crystal & space group & case & functional & remark & Sc-rich equilibrium activation enthalpy of diffusion via V_Sc, with its most stable site as the zero of energy [eV] & activation energy for Al-vacancy-mediated diffusion at equilibrium under Sc-rich conditions, referenced to the most stable site [eV] & activation energy for Sc-vacancy-mediated diffusion at equilibrium under Al-rich conditions, referenced to the most stable site [eV] & Al-rich equilibrium activation enthalpy of diffusion via V_Al, with its most stable site as the zero of energy [eV] \\
\hline
ScAl & Pm-3m & dissolved Mn, rich limits set by the pure elements or spontaneous vacancies, ignoring other compounds & DFT (r2SCAN) & this method missed its lab check; this route is in doubt & 3.84 & 3.23 & 1.84 & 5.17 \\